r2SCAN+rVV10 run on Hg₁₃Te₂ (P3̄m1) finished: calculated density = 11.18 g/cm^3, cohesive energy of the solid = 0.96 eV/atom, density of states at the Fermi energy = 0.20 per eV per atom
r2SCAN meta-GGA run on Rh₄ZnTlGa₂ (I4/mmm) finished: calculated density = 11.77 g/cm^3, cohesive energy of the solid = 4.37 eV/atom, density of states at the Fermi energy = 0.332 per eV per atom
r2SCAN meta-GGA run on NaPd₂Si₂ (I4/mmm) finished: calculated density = 5.72 g/cm^3, energy relative to competing phases = 25 meV per atom, cohesive energy of the solid = 4.21 eV/atom, density of states at the Fermi energy = 0.38 per eV per atom
r2SCAN meta-GGA run on P₃N₃F₆ (Pnma) finished: calculated density = 2.30 g/cm^3, energy relative to competing phases = 10 meV per atom, cohesive energy of the solid = 4.41 eV/atom [measured: density = 2.24 g/cm³ (orthorhombic, single crystal, X-ray diffraction)]